First-principles data

RPBE//rev-vdW-DF2 run on *CH3C(CH2)NCHCHNC(CH3)CH3 → *CH3C(CH3)NCHCHN + *CH3CCH2 on the Al-terminated (100) facet of NiAl (remark: the barrier may be too low, as DFT didn't follow the whole path) finished: activation energy from the adsorbed reactant = 0.72 eV
rev-vdW-DF2 run on reaction Ni(dmap)2* → Ni(CH3N(CH3)CH2C(CH3)O)(dmap)* + H* on Ni/Si-terminated NiSi(111), dmap: 1-dimethylamino-2-propoxide (remark: this method missed its lab check) finished: activation energy from the adsorbed reactant = 1.87 eV, E_TS − E(gas-phase reactant) = -2.84 eV
RPBE//rev-vdW-DF2 run on reaction HfCp2* → Hf(Cp)* + (Cp)* on Hf/N-terminated HfN(100) (remark: DFT didn't follow the whole path) finished: activation energy from the adsorbed reactant = 0.74 eV
RPBE//rev-vdW-DF2 run on the reaction Ru(CH3CH(CH2)CH3)F4* → Ru(CH3C(CH2)CH3)F4* + H* on Al/Ru-terminated RuAl(110) finished: activation energy from the adsorbed reactant = 1.27 eV
r2SCAN+rVV10//rev-vdW-DF2 run on step CH3CH2OH* → CH3CHOH* + H* on DMBD-precovered Ru(0001) (1.3 DMBD/nm²), 1.59 nm² cell, dmbd: 2,3-dimethylbutadiene (remark: the same calculation in rev-vdW-DF2 missed its lab check on clean surfaces' barriers) finished: activation energy from the adsorbed reactant = 0.77 eV, reverse E_a relative to isolated adsorbed products = 1.00 eV
rev-vdW-DF2 run on reaction Ti(N(CH3)2)2Cl2* → Ti(CH3NCH2)(N(CH3)2)Cl2* + H* on Al-terminated γ-TiAl(110) precovered with 6.6 H per nm², 1.37 nm² cell (remark: this method missed its lab check on clean surfaces' barriers; the layer rearranges into a lower form than its reference; the layer has a lower arrangement that the search missed; counts from the reactant's rearranged layer; the top may be too high, as its layer is in a higher form than the reactant's) finished: activation energy from the adsorbed reactant = 1.73 eV
RPBE//rev-vdW-DF2 run on dissociation step HCp(ad) → Cp(ad) + H(ad) on the Si/Ti termination of Ti5Si3(0001) (remark: the program warned about an electronic state) finished: activation energy from the adsorbed reactant = 0.50 eV, E_TS − E(gas-phase reactant) = -0.27 eV
optB88-vdW//rev-vdW-DF2 run on reaction SiClN(C(CH3)(NCH3))(CH3)* → Me-amd* + SiCl* on Sc/Si-terminated ScSi(010) (axes c < a < b), Me-amd: N,N'-dimethylacetamidinate (remark: the same calculation in rev-vdW-DF2 missed its lab check; the barrier may be far too high, as the path may not begin at the reactant's lowest pose) finished: activation energy from the adsorbed reactant = 0.61 eV
RPBE//rev-vdW-DF2 run on surface step CH3NCH2* → CH3N* + CH2* on aluminum/copper-terminated θ-CuAl2(101) finished: activation energy from the adsorbed reactant = 1.49 eV, E_TS − E(gas-phase reactant) = 0.80 eV
r2SCAN+rVV10//rev-vdW-DF2 run on CH3CH2I* dissociation to C2H5* and I* on the Ir(111) surface at a Cp precoverage of 1.9 nm⁻², 1.61 nm² cell (remark: the same calculation in rev-vdW-DF2 missed its lab check on clean surfaces' barriers; the layer has a lower arrangement that the search missed; further bonds break past the saddle) finished: activation energy from the adsorbed reactant = 0.28 eV, reverse E_a relative to isolated adsorbed products = 1.84 eV
RPBE//rev-vdW-DF2 run on reaction chd* → cyclo[CH2CHCHCHCHCH]* + H* on Rh(111) precovered with 1.9 (Cp) per nm², 1.57 nm² cell, chd: 1,3-cyclohexadiene finished: activation energy from the adsorbed reactant = 0.44 eV
r2SCAN+rVV10//rev-vdW-DF2 run on the reaction Al(C2H5)Cl* → AlCl* + C2H5* on Al-terminated Ni2Al3(10-11) (remark: the same calculation in rev-vdW-DF2 missed its lab check; the barrier may be too low, as DFT didn't follow the whole path) finished: activation energy from the adsorbed reactant = 0.35 eV